Calculated properties

At the rev-vdW-DF2//r²SCAN+rVV10 level, an inhibitor layer of benzotriazole (bound by benzotriazole + OH* → C6H4N3* + H2O) on methylated amorphous SiO<sub>2</sub> with 2.8 Si-CH<sub>3</sub>/nm² and 1.4 OH/nm² (model of SiOCH) (simulation cell cross-section 1.45 nm²) (remark: r2SCAN+rVV10 missed its lab check on layers' densities and losses; another form might fill its gaps; one patch of a glass that a learned potential made; the full layer is unfavourable at 200 °C and 100 Pa; the slab may have a lower form; this layer may not form) shows a coverage-dependent reaction energy per added molecule (0 to 0.7 molecules per nm²) of 0.31 eV and a coverage-dependent reaction energy per added molecule (0.7 to 1.4 molecules per nm²) of 1.55 eV.

At the rev-vdW-DF2//r²SCAN+rVV10 level, an inhibitor layer of aniline (bound by aniline → C6H6N* + ½ H2) on clean Cu(110) surface (simulation cell cross-section 1.08 nm²) (remark: r2SCAN+rVV10 missed its lab check on layers' densities and losses) shows a coverage-dependent reaction energy per added molecule (0 to 0.9 molecules per nm²) of -0.94 eV, a coverage-dependent reaction energy per added molecule (0.9 to 1.9 molecules per nm²) of -0.66 eV, a coverage-dependent reaction energy per added molecule (1.9 to 2.8 molecules per nm²) of -0.93 eV, a coverage-dependent reaction energy per added molecule (2.8 to 3.7 molecules per nm²) of -0.91 eV and a coverage-dependent reaction energy per added molecule (3.7 to 4.6 molecules per nm²) of 0.04 eV.

According to rev-vdW-DF2, an ordered monolayer of the carboxylic acid C7H6O2 (R-COOH → RCOO* + H*, R = phenyl, H* on a surface anion) on TiO<sub>2</sub>(101) (anatase, clean surface) (remark: not checked against measurements; a small difference, which magnifies errors; at one density or more, protons moved, so the layer isn't quite the equation's product) has an incremental reaction energy per added molecule (3.45 → 5.17 nm⁻², negative if exothermic) of -0.9 eV.

At the r²SCAN+rVV10 level, an inhibitor layer of acetylacetone (enol) (bound by Hacac → C5H7O2* + ½ H2) on bare W(110) (1.48 nm² cell) (remark: this method missed its lab check on layers' densities and losses; this form may be reached only by further steps) shows a coverage-dependent reaction energy per added molecule (0 to 0.7 molecules per nm²) of -3.42 eV, a coverage-dependent reaction energy per added molecule (0.7 to 1.3 molecules per nm²) of -3.41 eV, a coverage-dependent reaction energy per added molecule (1.3 to 2 molecules per nm²) of -3.60 eV, a coverage-dependent reaction energy per added molecule (2 to 2.7 molecules per nm²) of -2.60 eV and a coverage-dependent reaction energy per added molecule (2.7 to 3.4 molecules per nm²) of -0.14 eV.